Calculated properties

gaseous Si(OMe)3(acac), name: (acetylacetonato)trimethoxysilane by G0W0@ωB97X-D3(BJ)//ωB97X-D3(BJ) (remark: not checked against measurements) -> IE of occupied level 22, numbered from the top with degenerate levels merged 21.6 eV, IE of occupied level 23, numbered from the top with degenerate levels merged 22.3 eV, IE of occupied level 24, numbered from the top with degenerate levels merged 23.2 eV, IE of occupied level 25, numbered from the top with degenerate levels merged 24.5 eV, IE of occupied level 26, numbered from the top with degenerate levels merged 25.4 eV, IE of occupied level 27, numbered from the top with degenerate levels merged 29.7 eV